Calculated properties

## trigonal Sn2S3Se (P-3m1)
rVV10 results
heat of formation: -0.44 eV atom⁻¹

## Sr2Au2MgO2Se2 (I4/mmm)
MN15 results
computed direct band gap: 2.546 eV

## orthorhombic NbTaP2O10 (Amm2)
r²SCAN+D3(BJ) results
heat of formation: -2.46 eV atom⁻¹

## hexagonal CoHfP (P-62m)
TPSS results
remark: doubtful: it includes the strain energy of another functional's geometry
heat of formation: -1.07 eV atom⁻¹